Calculated properties

monoclinic Ag$_3$S$_3$Te [#11], (001) facet, thickness t = 8.1 Å
functional: PBEsol
average DOS within approximately ±0.2 eV of the Fermi level: 0.298 states/eV per atom

hexagonal BaGa$_3$ [#194], (10$\bar{1}$1) facet, thickness t = 10.9 Å
functional: HSE06
calculated E$_{gap}$: 0.00 eV